Calculated properties

Task: estimate the r2SCAN+rVV10 result for Hg3Te4Zn in I-42m.
Answer: crystal density 7.41 g/cc, ΔE vs. competing phases 4 meV atom⁻¹, atomisation energy per atom 1.97 eV per atom and total DOS at the Fermi energy 0.00 per eV per atom

Q: What does r2SCAN+rVV10 give for AgRb2Se4V in Fddd?
A: The calculated band gap Eg is 1.23 eV.

Task: estimate the r2SCAN+rVV10 result for Hg2K2Na2S8TlV in P2.
Answer: net magnetization 0.00 Bohr magnetons per atom

Task: estimate the r2SCAN+rVV10 result for Cs4N12Zr9 in P-1.
Answer: volume per atom 28.8 A^3/atom

Q: What does r2SCAN give for the (001) surface of Cu7Sb2Te2 in P4mm?
A: The surface energy per unit area is 0.24 J/m^2.

Q: What does HSE06 give for O6Pb2Ti in Pbcn?
A: The calculated direct band gap is 2.15 eV and the calculated electronic band gap Eg with SOC included is 2.16 eV.

Task: estimate the r2SCAN result for C2CoY in P4_1.
Answer: shear modulus of elasticity 96 GPa and Young's modulus E 245 GPa

Q: What does r2SCAN give for the Ga2LaNi (131) surface in Cmcm (no spin)?
A: The work function is 3.55 eV.

Task: estimate the r2SCAN+U result for Li2O12PbW3 in P2/c.
Answer: compression modulus 97 GPa

Task: estimate the r2SCAN+rVV10 result for NaHf8Cu4Si8As4Te2Se2Cl in P4/nmm.
Answer: crystal density 8.31 g/cc, ΔE vs. competing phases 13 meV atom⁻¹, atomisation energy per atom 5.30 eV per atom and total DOS at the Fermi energy 0.15 per eV per atom

Q: What does r2SCAN give for Ir8K24O33 in Fmm2 (remark: the magnetic order is undecided)?
A: The net magnetization is 0.06 Bohr magnetons per atom.

Task: estimate the r2SCAN+rVV10 result for the F2HInK2S2 (510) surface in C222_1.
Answer: surface energy per unit area 0.48 J/m^2

Q: What does HSE06 give for Be4AlSi2C4N in P3m1?
A: The calculated direct band gap is 3.91 eV.

Task: estimate the r2SCAN result for F2Hf5O9 in P2_1.
Answer: calculated band gap Eg 4.65 eV

Q: What does r2SCAN give for CsBa11Th4Au24Zn8 in Cmmm?
A: The γ (most stable face and termination) is 0.18 J/m^2 and the work function of the most stable termination of the lowest-energy surface is 1.81 eV.

Task: estimate the r2SCAN+rVV10 result for B4Be2Y3 in P-3m1.
Answer: formation energy -0.35 eV per atom